Simulation summary

compound	system	method	remark	energy gained as the hydroxylated monolayer bonds to the metal and releases H2 (positive if favorable) [J/m²]
Mo(110) under a methylated silica monolayer that faces it with 4 metal-bound oxygens per Si8O12 cell	a model of a low-k dielectric	r2SCAN+rVV10	not checked against measurements; an idealized interface	1.217
Cu(111) under a methylated silica monolayer that faces it with 2 metal-bound oxygens and 2 hydroxyl groups per Si8O12 cell	a model of a low-k dielectric	RPBE+D4	not checked against measurements; an idealized interface; its dispersion energy is unsure	0.388
Ir(111) under a methylated silica monolayer that faces it with 2 metal-bound oxygens and 2 hydroxyl groups per Si8O12 cell	a model of a low-k dielectric	RPBE+D4	not checked against measurements; an idealized interface; its dispersion energy is unsure	0.441
Ru(0001) under a methylated silica monolayer that faces it with 2 metal-bound oxygens and 2 hydroxyl groups per Si8O12 cell	a model of a low-k dielectric	r2SCAN+rVV10	not checked against measurements; an idealized interface	0.581